Simulation summary

[rev-vdW-DF2] Co1 O2 Pt1 in R-3m, No. 166, (11-20) slab, d_slab = 8.6 Å: density of states within about 0.2 eV of the Fermi level = 0.548 states/eV per atom
[DFT-LDA] O4 Si1 Ti1 in Cmmm, No. 65, (010) slab, d_slab = 12.5 Å: surface energy = 1.3 J/m2
[PET-OMat-S+D3(BJ) (machine-learned potential)] Bi2 Sb4 Se2 Te7 in P1, No. 1, neutral missing Te atom (v_Te) (site 2 of 7), 30-atom supercell, elemental reference states: formation energy = 1.7 eV
[HSE06 hybrid DFT] C1 O2 in P3_121, No. 152, Al-for-C substitution (Al_C), 1 out of 18: calculated widest gap near the Fermi level = 7.897 eV, calculated gap between filled and empty levels = 0.417 eV, net spin moment of the cell = 1 μB, largest spin moment on one atom = 0.193 μB
[DFT (PBEsol)] HfTiGe2Si2 in F222, neutral Si vacancy, 36-atom cell, from the pure elements: formation energy = 2.4 eV
[DFT-LDA] ordered Cd0.5Zn0.5O in Cmmm, No. 65: shear modulus (Hill average) = 17.49 GPa, Young's modulus (Hill average) = 50.20 GPa
[r2SCAN meta-GGA] ordered Ta3Ge0.5Si0.5 in Pm-3, No. 200: volume = 17 Å³/atom
[r2SCAN meta-GGA] Bi1 Br2 Cr1 S2 in Pmm2, No. 25, nanosheet, thickness of 2 layers: spin polarisation near the Fermi level = 99.56 %, largest spin moment on one atom = 3.124 μB
[DFT (PBE)] ordered Hf0.5Zr0.5O2 in Pmmn, No. 59 (remark: doubtful: it includes the strain energy of another functional's geometry): formation energy = -3.5 eV/atom
[DFT-LDA] Co1 Ir3 Si4 in Pm, No. 6: formation energy = -0.7 eV/atom
[r2SCAN meta-GGA] Al1 B1 N2 in P-4m2, No. 115, neutral missing Al atom (v_Al), 64-atom supercell at -1.2% equibiaxial strain parallel to (001), pure elements as reservoirs (remark: doubtful: it includes the strain energy of another functional's geometry): formation energy = 6.9 eV
[WC] Ba2Sn in Pnma, (010) surface, 5.5 Å film (remark: doubtful: it includes the strain energy of another functional's geometry): surface energy = 0.4 J/m2
[DFT (PBE)] C1 Ge1 in R-3m, No. 166, (11-20) slab, d_slab = 9.8 Å: surface energy = 1.3 J/m2
[DFT (PBEsol)] face-centered cubic Ru, (001) slab, d_slab = 9.4 Å: surface energy = 3.4 J/m2
[HSE06@PBE] B1 RbH, (110) slab, d_slab = 12.6 Å: electron affinity = 0.8 eV
[HSE06@PBE] Sn2GeS2Se4 in Cm, sheet, 2 layers: calculated band gap = 0.9 eV
[r2SCAN meta-GGA] Al3 Hf2 in Fdd2, No. 43, (100) slab, d_slab = 9.5 Å: surface energy = 1.9 J/m2
[DFT (PBEsol)] Ga3 P2 Sb1 in P3m1, No. 156: density of states within about 0.2 eV of the Fermi level = 0.034 states/eV per atom
[DFT-LDA] S1 Si1 Th1 in I4/mmm, No. 139, As-for-Si substitution (As_Si), 1 out of 10 (remark: doubtful: it includes the strain energy of another functional's geometry): substitution energy = -0.8 eV
[DFT (PBEsol)] AlGa5Se5S, sheet (remark: doubtful: the cell and its end members may not have kept one structure): energy of mixing from Al6Se5S and Ga6Se5S as such sheets = -6.139 meV/atom
[DFT (PBE)] ordered In0.5Ga0.5P0.5As0.5 in I2_12_12_1, No. 24, neutral Ga-on-P antisite (Ga_P), 32-atom host supercell: mean outward shift of the defect site's first shell of neighbours = 0.077 Å, largest shift of a host atom = 0.118 Å
[r2SCAN meta-GGA] Ge2 Pt6 Si1 in P-6, No. 174 (remark: doubtful: the cell and its end members may not have kept one structure): energy of mixing from Pt2Ge and Pt2Si in the P-62m structure = 4.165 meV/atom
[DFT-LDA] Mn1 S1 in Fm-3m, No. 225, (110) slab, d_slab = 8.5 Å: net magnetic moment = 1.8 μB/atom
[WC] Fe3 Sn1 in P6_3/mmc, No. 194, (0001) slab, d_slab = 4.3 Å: density of states within about 0.2 eV of the Fermi level = 1.166 states/eV per atom, spin polarisation near the Fermi level = -62.11 %, largest spin moment on one atom = 2.567 μB
[DFT (PBEsol)] Ge1 Si1 W1 in I4mm, No. 107, (110) slab, d_slab = 4.6 Å: work function = 4.6 eV
[DFT (PBEsol)] pyrite-type PtSb2 in Pa-3, (001) surface, 12.9 Å film: electron affinity = 4.5 eV
[DFT (PBEsol)] Hf1 O2 in Pca2_1, No. 29, neutral missing O atom (v_O) (4-fold site), 24-atom host supercell: mean outward shift of the defect site's first shell of neighbours = -0.009 Å, largest shift of a host atom = 0.071 Å
[DFT (PBEsol)] PtNiAl3 in P3m1, (11-20) surface, 4.1 Å film: surface energy = 1.7 J/m2
[PBE0@PBE] cubic BaCl2 in Fm-3m, No. 225, (111) slab, d_slab = 12.8 Å: electron affinity = 1.2 eV
[HSE06@PBE] Al6Ga2Te2Se3S3 in P3m1: calculated band gap = 1.4 eV
[DFT (PBEsol)] L10 NiFe in P4/mmm, (110) surface, 8.7 Å film: density of states within about 0.2 eV of the Fermi level = 0.874 states/eV per atom, spin polarisation near the Fermi level = -58.20 %, largest spin moment on one atom = 2.906 μB
[DFT (PBE)] Mg8 N1 O7 in P4/mmm, No. 123, distant dopant pair (remark: doubtful: it includes the strain energy of another functional's geometry): interaction energy of the pair (negative for attraction) = -0.314 eV